First-principles data

Q: What does r²SCAN+D3(BJ) give for AsS2 (space group C2/m, monoclinic)?
A: The mean electron effective mass is 0.61 electron masses.

Q: What does DFT (r2SCAN) give for Na2SrBe2F8 (space group R-3m) (+3.6% shear strain between [11-20] and [1-100])?
A: The mean electron effective mass is 0.57 electron masses.